Calculated properties

GGA-PBEsol gives HfZrGe2Si2N8 (Pm) (remark: doubtful: it includes the strain energy of another functional's geometry) an energy of mixing from HfGe3Si2N8 and HfZr3Si2N8 in the Pm structure of 13.54 meV/atom.
revPBE predicts that Li3GaAl2O6(100) (C2/m) (8.7 Å film) has an ionization energy of 4.87 eV.
r²SCAN+D3(BJ) gives Al3PAs2 (I-4m2) (remark: doubtful) a mean electron effective mass of 0.32 m_e.
r²SCAN predicts that BiFe2AlO6 (R3) has a largest spin moment on one atom of 3.977 μB.
GFN1-xTB (tight binding) predicts that a neutral Si-site vacancy (VSi) (site 5 of 5) in CSi9 (I-4m2) (50-atom cell) has a density of states within about 0.4 eV of the Fermi level of 0.110 states/eV per atom.
WC gives Cu2Zn(001) (Cmcm) (9.2 Å film) (remark: doubtful) a density of states within about 0.2 eV of the Fermi level of 0.292 states/eV per atom.
MACE-MPA-0 (machine-learned potential) predicts that a neutral S vacancy in WSSe (P-3m1) (under +1.5% of biaxial strain in the (0001) plane (on the ordered crystal's own axes), 24-atom cell, from the pure elements) (remark: doubtful: it includes the strain energy of another functional's geometry) has a formation energy of 3.12 eV.
GGA-PBEsol predicts that beta-Co(001) (12.2 Å film) has a density of states within about 0.2 eV of the Fermi level of 1.147 states/eV per atom, a spin polarisation near the Fermi level of -73.85 % and a largest spin moment on one atom of 1.839 μB.